OH-terminated α-cristobalite SiO2(101) bearing 4.9 single Si–OH groups per square nanometer, C atom (in C8H8O2Ru; bonded to H, 2 C and Ru; one of 4 alike) of the adsorbed product of the step Ru(chd)(CO)3 → Ru(chd)(CO)2* + CO (chd = 1,3-cyclohexadiene), surface coverage 0.61 nm⁻² by HSE06 ΔSCF on r2SCAN+rVV10 geometries (remark: not checked against measurements; the product may have lower forms) -> core-level C 1s binding-energy shift (relative to C bonded to H, 2 C and Ru in gaseous Ru(chd)(CO)3, 1.43, 1.51 and 2.22 Å from its heavy neighbours) -0.34 eV